{"formula": "PtCu", "sg": "Pm-3m", "xc": "GGA-PBEsol", "remark": "doubtful: the cell is unstable against strain in DFT", "c11 [GPa]": 216.9, "c12 [GPa]": 230.4, "c44 [GPa]": 114.0}